1. Al₂Cr₂S₅ (P1): DFT-r2SCAN lead of the lowest order, collinear or not, over parallel spins 78 meV per magnetic atom
2. diiron trioxide (Fe₂O₃) (C2/c): r²SCAN+U+rVV10 lead of the lowest order, collinear or not, over parallel spins 266 meV per magnetic atom
3. Be₂Mn (P6₃/mmc): DFT-r2SCAN lead of the lowest order, collinear or not, over parallel spins 226 meV per magnetic atom
4. Fe₂O₆TcZn (R3): DFT-r2SCAN lead of the lowest order, collinear or not, over parallel spins 292 meV per magnetic atom
5. Tl3Fe5O9 (C2): DFT-r2SCAN lead of the lowest order, collinear or not, over parallel spins 296 meV per magnetic atom
6. Cr₃FeS₆ (R3): DFT-r2SCAN lead of the lowest order, collinear or not, over parallel spins 145 meV per magnetic atom
7. Fe4Pt9Au3 (Pm-3m): DFT-r2SCAN lead of the lowest order, collinear or not, over parallel spins 91 meV per magnetic atom
8. CrP₂Rb₂ (C2/m): r²SCAN+rVV10 lead of the lowest order, collinear or not, over parallel spins 31 meV per magnetic atom
9. CuGeO3 (P2/m): DFT-r2SCAN lead of the lowest order, collinear or not, over parallel spins 4 meV per magnetic atom
10. Mn₃MoO₆ (R3): r²SCAN+U lead of the lowest order, collinear or not, over parallel spins 19 meV per magnetic atom
11. AgCsF₆Fe (C2/c): DFT-r2SCAN lead of the lowest order, collinear or not, over parallel spins 102 meV per magnetic atom